First-principles data

With r2SCAN+rVV10, we obtain for a short-circuited TiN(111)/Hf0.5Zr0.5O2(001)/TiN(111) capacitor with a polar Pca2_1 film and Ti-terminated electrodes (8 cation planes thick, ordered alloy, rock-salt TiN strained to fit the film, abrupt single-domain model, polarization counted from cubic fluorite, with 1/6 O added for each outermost cation at its top interface, polarized away from the top interface, at the interface that the polarization points away from) (remark: not checked against measurements; the film became distorted at an interface) an areal number density of film O to electrode Ti contacts of 26.5 per nm², a shortest contact distance between film O and electrode Ti atoms of 2.09 Å, a mean separation of film O and electrode Ti atoms in contact across the interface of 2.17 Å, an areal number density of film Zr to electrode Ti contacts of 12.6 per nm², a shortest contact distance between film Zr and electrode Ti atoms of 2.88 Å and a mean separation of film Zr and electrode Ti atoms in contact across the interface of 3.41 Å.
Calculations on an MFM capacitor of tetragonal (P4mm) PbTiO3 (001) with its TiN(001) top and bottom electrodes shorted (16 cation planes thick, ending in TiO2 below and PbO above, rock-salt TiN strained to fit the film, abrupt single-domain model, polarized toward the top interface, at the interface that the polarization points away from) with r2SCAN+rVV10 (remark: not checked against measurements; the electrode is strained by up to 8.1%) yield an areal number density of film O to electrode Ti contacts of 13.3 per nm², a shortest contact distance between film O and electrode Ti atoms of 1.98 Å, a mean separation of film O and electrode Ti atoms in contact across the interface of 1.98 Å, an areal number density of film Ti to electrode N contacts of 6.6 per nm², a shortest contact distance between film Ti and electrode N atoms of 2.32 Å and a mean separation of film Ti and electrode N atoms in contact across the interface of 2.32 Å.
Calculations on an MFM capacitor of tetragonal (P4mm) KNbO3 (001) with its TiC(001) top and bottom electrodes shorted (17 cation planes thick, ending in NbO2, rock-salt TiC strained to fit the film, abrupt single-domain model, at the interface that the polarization points away from) with r2SCAN+rVV10 (remark: not checked against measurements; the electrode is strained by up to 8.1%) yield an areal number density of film O to electrode Ti contacts of 12.7 per nm², a shortest contact distance between film O and electrode Ti atoms of 2.21 Å, a mean separation of film O and electrode Ti atoms in contact across the interface of 2.21 Å, an areal number density of film Nb to electrode C contacts of 6.3 per nm², a shortest contact distance between film Nb and electrode C atoms of 2.22 Å and a mean separation of film Nb and electrode C atoms in contact across the interface of 2.22 Å.
With r2SCAN+rVV10, we obtain for an MFM capacitor of tetragonal (P4mm) BaTiO3 (001) with its TiC(001) top and bottom electrodes shorted (16 cation planes thick, ending in TiO2 below and BaO above, rock-salt TiC strained to fit the film, abrupt single-domain model, polarized toward the top interface, at the interface that the polarization points away from) (remark: not checked against measurements; the electrode is strained by up to 8.2%) an areal number density of film O to electrode Ti contacts of 12.7 per nm², a shortest contact distance between film O and electrode Ti atoms of 2.07 Å, a mean separation of film O and electrode Ti atoms in contact across the interface of 2.07 Å, an areal number density of film Ti to electrode C contacts of 6.4 per nm², a shortest contact distance between film Ti and electrode C atoms of 2.19 Å and a mean separation of film Ti and electrode C atoms in contact across the interface of 2.19 Å.
With r2SCAN+rVV10, we obtain for a shorted capacitor of polar (Pca21) ZrO2 (001) between Ti-ended TiN(111) electrodes (6 cation planes thick, rock-salt TiN strained to fit the film, abrupt single-domain model, polarization counted from cubic fluorite, at the interface that the polarization points away from) (remark: not checked against measurements) an areal number density of film O to electrode Ti contacts of 22.5 per nm², a shortest contact distance between film O and electrode Ti atoms of 2.07 Å, a mean separation of film O and electrode Ti atoms in contact across the interface of 2.15 Å, an areal number density of film Zr to electrode Ti contacts of 26.3 per nm², a shortest contact distance between film Zr and electrode Ti atoms of 2.90 Å and a mean separation of film Zr and electrode Ti atoms in contact across the interface of 3.44 Å.
Calculations on a short-circuited TiN(111)/Zn0.67Mg0.33O(0001)/TiN(111) capacitor with a wurtzite film and Ti-terminated electrodes (8 cation planes thick, ordered alloy with zigzag chains of the rarer cation, rock-salt TiN strained to fit the film, single domain, at the interface that the polarization points away from) with r2SCAN+rVV10 (remark: not checked against measurements; the electrode is strained by up to 6.1%; an interface reacted) yield an areal number density of film O to electrode Ti contacts of 33.0 per nm², a shortest contact distance between film O and electrode Ti atoms of 2.14 Å, a mean separation of film O and electrode Ti atoms in contact across the interface of 2.14 Å, an areal number density of film Zn to electrode Ti contacts of 14.7 per nm², a shortest contact distance between film Zn and electrode Ti atoms of 2.63 Å and a mean separation of film Zn and electrode Ti atoms in contact across the interface of 2.78 Å.